DFT results

rhombohedral SbInSe$_3$ (R3c, rhombohedral) was studied in GGA-PBEsol, where its bulk elastic modulus equals 43 GPa.

Within EAM (force field), orthorhombic Au$_3$Ag$_4$ intermetallic (Immm, orthorhombic) is found to have a bulk elastic modulus of 129 GPa.

Within MACE-MPA-0 (machine-learned potential), rhombohedral MgLu$_2$SiO$_6$ (R$\bar{3}$, rhombohedral) is found to have a bulk elastic modulus of 111 GPa.

hexagonal ScAgGa intermetallic (P$\bar{6}$m2, hexagonal) was studied in PET-OMat-S (machine-learned potential), where its bulk elastic modulus equals 83 GPa.